First-principles data

| formula | system | method | remark | result |
|---|---|---|---|---|
| a-InGaO (In:Ga = 1:2) | O atom (bonded to 1 In and 2 Ga; 3.94 Å from the defect) at interstitial H (charge +1; as a hydroxyl; nearest metals Ga at 2.3 Å, In at 2.5 Å, Ga at 2.7 Å, Ga at 2.8 Å and In at 3.1 Å) | HSE06 on r2SCAN geometries | such values missed their lab check; a learned potential made the glass | oxygen-17 quadrupolar coupling C_Q 6.71 MHz |
| amorphous In-Ga-Zn-O (In:Ga:Zn = 1:1:4) | Zn atom (bonded to 4 O; 2.73 Å from the defect) at interstitial H (charge +1; as a hydroxyl; nearest metals Zn at 2.4 Å, Ga at 2.5 Å, Zn at 2.7 Å, Zn at 2.7 Å and Zn at 2.7 Å) | r2SCAN | such values missed their lab check; a learned potential made the glass; includes a lasting rearrangement of the glass | ⁶⁷Zn quadrupolar coupling constant C_Q 26.9 MHz; quadrupole asymmetry parameter η 0.85 |